Computed values

According to DFT-HSE06, a neutral S vacancy (site 4 of 4) in a sheet of ScPS4 (36-atom cell) has a geometric thickness (center to center of the outermost atoms) of 5.014 Å, a mean outward displacement of first-shell atoms from the defect site of -0.352 Å and a largest host-atom relaxation distance of 0.536 Å. According to DFT-r2SCAN, a neutral W-on-Se antisite (site 6 of 6) in a sheet of PdZrWSe6 (27-atom cell) has a geometric thickness (center to center of the outermost atoms) of 4.556 Å, a mean outward displacement of first-shell atoms from the defect site of 0.147 Å and a largest host-atom relaxation distance of 1.377 Å. At the DFT-r2SCAN level, a neutral V(Nb) center in a sheet of triniobium octabromide (33-atom simulation cell) shows a geometric thickness (center to center of the outermost atoms) of 3.877 Å, a mean outward displacement of first-shell atoms from the defect site of 0.028 Å and a largest host-atom relaxation distance of 0.358 Å. At the DFT-HSE06 level, a neutral V(Sb) center in a sheet of SbAsO3 (30-atom simulation cell) shows a geometric thickness (center to center of the outermost atoms) of 4.322 Å, a mean outward displacement of first-shell atoms from the defect site of 0.203 Å and a largest host-atom relaxation distance of 1.667 Å. According to HSE06+D3, a sheet of NbPo2H (R3m) (1 layer) has a geometric thickness (center to center of the outermost atoms) of 3.995 Å and a lattice constant a of 3.640 Å. At the DFT-r2SCAN level, P substituting for Se (site 3 of 4) in a sheet of VPtSe4 (3.12% P) shows a geometric thickness (center to center of the outermost atoms) of 3.404 Å, a mean dopant–neighbour distance over the 3 closest atoms of 2.363 Å and a change in the in-plane area per atom of -0.295 %. At the DFT-r2SCAN level, a neutral V(Te) center in a sheet of SnTeS4 (36-atom simulation cell) shows a geometric thickness (center to center of the outermost atoms) of 3.195 Å, a mean outward displacement of first-shell atoms from the defect site of 0.165 Å and a largest host-atom relaxation distance of 0.396 Å. At the DFT-r2SCAN level, a neutral In vacancy in a sheet of InGa3Se4 (32-atom cell) shows a geometric thickness (center to center of the outermost atoms) of 5.058 Å, a mean outward displacement of first-shell atoms from the defect site of -0.450 Å and a largest host-atom relaxation distance of 1.332 Å. According to DFT-r2SCAN, a neutral Te vacancy in a sheet of HfZrS2Te2 (36-atom cell) has a geometric thickness (center to center of the outermost atoms) of 3.968 Å, a mean outward displacement of first-shell atoms from the defect site of 0.392 Å and a largest host-atom relaxation distance of 0.402 Å. At the DFT-HSE06 level, a neutral V(Se) center (site 6 of 6) in a sheet of ordered PtS0.5Se1.5 (36-atom simulation cell) shows a geometric thickness (center to center of the outermost atoms) of 2.861 Å, a mean outward displacement of first-shell atoms from the defect site of -0.030 Å and a largest host-atom relaxation distance of 0.101 Å. At the DFT-HSE06 level, a neutral Sn vacancy in a sheet of Sn2HfF8 (33-atom cell) shows a geometric thickness (center to center of the outermost atoms) of 3.395 Å, a mean outward displacement of first-shell atoms from the defect site of 0.042 Å and a largest host-atom relaxation distance of 1.509 Å. According to DFT-PBEsol, a slab model of the (100) surface of Ba2OHI (around 12 Å in thickness, indices relative to the ordered structure's axes, outermost Ba exchanged for Sr) has a geometric thickness (center to center of the outermost atoms) of 9.970 Å and a substituent–host nearest-neighbor distance in the film of 2.303 Å.